crystal & space group & theory & result & expt. \\
\hline
tetragonal phosphorus(V) chloride & - & r2SCAN+rVV10 & formation energy -0.8 eV per atom & formation enthalpy = -106 kcal/mol (relative to white phosphorus) \\
Bi$_2$Cs$_3$Ga & Ibam, no. 72 & r2SCAN+rVV10 & electrons per atom (filled shells, Cs 5p) 6.0; band centre from the valence band top (filled shells, Cs 5p) -9.87 eV; electrons per atom (filled shells, Ga 4s) 1.2; band centre from the valence band top (filled shells, Ga 4s) -5.64 eV; electrons per atom (filled shells, Ga 4p) 2.0; electrons per atom (filled shells, Bi 6s) 1.7 & - \\
NaNdTe$_2$ & R$\bar{3}$m, no. 166 & r2SCAN+rVV10 & mean electron effective mass 0.44 electron masses & - \\
MnMo$_6$V$_5$ & Immm, no. 71 & r²SCAN & mean Bader charge (V) 0.66 e; mean Bader charge (Mo) -0.50 e; mean Bader charge (Mn) -0.26 e & - \\
GdO$_6$Pb$_2$Sb & C2/m, no. 12 & r²SCAN & nearest neighbours (Sb–O) 1.98 Å; nearest neighbours (Gd–O) 2.26 Å; nearest neighbours (Pb–O) 2.55 Å & - \\
CuNiRuTa & Pmmm, no. 47 & r²SCAN & volume 13 Å³ per atom & - \\
Ag$_2$As$_2$O$_7$ & C2/m, no. 12 & r²SCAN & elastic constant (C11) 85.0 GPa; elastic constant (C12) 53.1 GPa; elastic constant (C13) 64.5 GPa; elastic constant (C22) 169 GPa; elastic constant (C23) 102 GPa; elastic constant (C33) 123 GPa & - \\
Ti2Mo3Si3 & Ibam & r²SCAN & field gradient Vzz (Ti) -0.59 ×10²¹ V/m²; field gradient's asymmetry (Ti) 0.39; quadrupole coupling size (Ti) 3.55 MHz; highest NQR line (Ti) 0.749 MHz & - \\
As$_2$AuGe & I$\bar{4}$2d, no. 122 & r²SCAN & permittivity at 633 nm (ε1) -0.04; permittivity at 633 nm (ε2) 11 & - \\
AlNaO$_8$Se$_2$ & C2/m, no. 12 & r²SCAN & mean Bader charge (Na) 0.91 e; mean Bader charge (Al) 2.62 e; mean Bader charge (Se) 3.04 e; mean Bader charge (O) -1.20 e & - \\
Al$_3$OsU$_2$ & P6$_3$/mmc, no. 194 & r²SCAN & states at Fermi level with spin-orbit coupling 0.71 per eV per atom & - \\
Y3Zn4Ga4 & Immm & r²SCAN & field gradient Vzz (Zn) -2.45 ×10²¹ V/m²; field gradient's asymmetry (Zn) 0.25; quadrupole coupling size (Zn) 7.24 MHz; highest NQR line (Zn) 2.14 MHz & - \\
As$_3$Ca$_5$F & I4/mcm, no. 140 & r²SCAN & elastic constant (C11) 94.8 GPa; elastic constant (C12) 23.9 GPa; elastic constant (C13) 31.3 GPa; elastic constant (C33) 90.8 GPa; elastic constant (C44) 27.2 GPa; elastic constant (C66) 44.4 GPa & - \\
Ca$_3$GdSb$_3$ & Cc, no. 9 & r2SCAN+rVV10 & volume 30 Å³ per atom & - \\
Br$_6$TaTe$_2$ & P$\bar{1}$, no. 2 & r2SCAN+rVV10 shifted to the HSE06 gap & refractive index at long wavelengths 2.71; electronic permittivity 7.34; refractive index at 589 nm 2.69; birefringence at long wavelengths 0.608; birefringence at 589 nm 0.530; onset of direct absorption at 1 per μm 1.36 eV & - \\
BiIr2O6 & P-31m & r²SCAN & elastic constant (C11) 265 GPa; elastic constant (C12) 151 GPa; elastic constant (C13) 113 GPa; elastic constant (C33) 140 GPa; elastic constant (C44) 78.4 GPa; elastic constant (C15) 5.8 GPa & - \\
Bi2Ti2O7 & Fd-3m & r2SCAN + spin-orbit coupling & valence spin splitting 0.00 meV; valence spin splitting coefficient α 0.00 eV Å; conduction spin splitting 0.00 meV; conduction spin splitting coefficient α 0.00 eV Å & - \\
Ni$_2$SSe & P3m1, no. 156 & HSE06 & calculated band gap 0.0 eV & - \\
Cs$_2$STe & Pnma, no. 62 & r2SCAN+rVV10 & field gradient Vzz (S) 18.2 ×10²¹ V/m²; field gradient's asymmetry (S) 0.27; quadrupole coupling size (S) 30.5 MHz; highest NQR line (S) 15.4 MHz & - \\
YRh2Cu3 & P6/mmm & r²SCAN & colour CIELAB (L*) 82; colour CIELAB (a*) 0.00; colour CIELAB (b*) 2; colour CIELAB (C*) 2 & - \\
PuC$_{10}$O$_2$N$_2$H$_{10}$Cl$_4$ & P$\bar{1}$, no. 2 & r2SCAN+rVV10 & other spins edge below the valence band top 0.40 eV; other spins edge above the conduction band bottom 0.28 eV & - \\
F$_6$NiRb$_2$Sn & Fm$\bar{3}$m, no. 225 & HSE06 & sizes of the largest moments within atomic spheres (Ni) 1.75 μB & - \\
GeInMoO$_6$ & P4$_2$nm, no. 102 & HSE06 & sizes of the largest moments within atomic spheres (Mo) 0.53 μB & - \\
RbNdP4O12 & C2/c & r²SCAN & mean Bader charge (Rb) 0.91 e; mean Bader charge (Nd) 2.42 e; mean Bader charge (P) 3.88 e; mean Bader charge (O) -1.57 e & - \\